First-principles data

Boltzmann transport at a constant relaxation time (r²SCAN's bands fitted to HSE06's, without spin-orbit coupling) gives La3Au3Bi4 in I-43d (temperature: 900, bands: hse06) a Seebeck coefficient without doping at 900 K of -320 μV/K. Boltzmann transport at a constant relaxation time (r²SCAN's bands fitted to HSE06's, with spin-orbit coupling) gives Na6LaSb3 in R-3m, rhombohedral (temperature: 900, bands: hse06) a Seebeck coefficient without doping at 900 K of -106 μV/K. Boltzmann transport at a constant relaxation time (r²SCAN's bands fitted to HSE06's, with spin-orbit coupling) gives Ca7Sn2Bi2 in R-3m, rhombohedral (temperature: 900, bands: hse06) a Seebeck coefficient without doping at 900 K of -291 μV/K.